DFT results

ordered Ta0.75Nb0.25C [No. 187], oxygen-for-carbon substitution (OC) (next to 5 Ta), 1-in-16 replacement / LDA / mean density of states in a window of roughly ±0.4 eV centred on EF 0.437 states/eV per atom
2H-CuScO2 [No. 194], (11-20) facet, film thickness 6.4 Å / PBEsol / E_surf 1.1 J/m2